DFT results

crystal & symmetry & system & theory & Weiss temperature θ from exchange constants fitted to HSE06 spin-configuration energies [K] \\
\hline
Sc3CrO6 & R-3 & transition: Néel & HSE06 fit to orders & 0.0 \\